First-principles data

| compound | symmetry | functional | remark | reaction energy for releasing solid Mn [eV per Mn atom] |
|---|---|---|---|---|
| Mn3RhAs4 | P2/m, no. 10 | r2SCAN | the crystal is unstable | 0.00 |